formula & case & method & remark & result \\
\hline
gaseous SiH3(SMe) & - & PBE0-D3(BJ) & - & d_Si-H (central atom-ligand bond) 1.482 Å; d_Si-S (central atom-ligand bond) 2.125 Å; q(Si) of the central atom, IAO 0.56 e; QTAIM charge on the central Si 2.68 e \\
gas-phase oxidative addition NbCp(CO)3 + SiH4 → NbH(SiH3)Cp(CO)3 & - & ωB97X-D3(BJ) & - & interatomic distance of the former Si–H bond in the product 2.49 Å; Si-H Mayer BO (cleaved bond, product) 0.04; r(Nb–Si) for the bond formed in the product 2.61 Å; Mayer bond order of the new Nb-Si bond in the product 0.85; r(Nb–H) for the bond formed in the product 1.79 Å; Mayer bond order of the new Nb-H bond in the product 0.74 \\
intermediate in the aqueous oxidation of the Si-H bond of Si(OSiH3)(SiH3)2-H (a cluster model of silicon's native oxide) by HO2⁻ & 3 further explicit waters, etchant at 1 mol/L, multistep oxidation; at this point: adduct & B3LYP-D4/C-PCM & - & Si(central)–H(leaving) bond length 1.490 Å \\
gas-phase oxidative addition of SiH4 to Mo(C6H6)(CO)2 to form MoH(C6H6)(SiH3)(CO)2 & - & ωB97X-D3(BJ) & the bond is only partly broken in the product & interatomic distance of the former Si–H bond in the product 1.85 Å; Si-H Mayer BO (cleaved bond, product) 0.33; r(Mo–Si) for the bond formed in the product 2.50 Å; Mayer bond order of the new Mo-Si bond in the product 0.72; r(Mo–H) for the bond formed in the product 1.72 Å; Mayer bond order of the new Mo-H bond in the product 0.57 \\